Calculated properties

According to PBEsol, W2MoO9 (space group Cmmm) has a maximum distance from O to its first-shell neighbors of 1.908 angstrom.
At the PBEsol level, MgCd2ZnO4 (space group Amm2) (-2.4% biaxial strain in the (001) plane) shows a maximum distance from O to its first-shell neighbors of 2.190 angstrom and a strain component in the direction normal to (001) of 3.564 %.
At the PBE level, AgCdVO4 (space group Pnma) (-3.6% strain applied along the [001] axis) shows a maximum distance from O to its first-shell neighbors of 1.790 angstrom and a mean lateral strain ε_lat of 1.322 %.
According to PBEsol, ordered Ba0.5Sr0.5ZnOS (space group Amm2) has a maximum distance from O to its first-shell neighbors of 1.974 angstrom.